Task: estimate the r²SCAN result for Y2GeO5 (C2/c) (remark: without LO-TO splitting).
Answer: top zone-centre optical mode 821 1/cm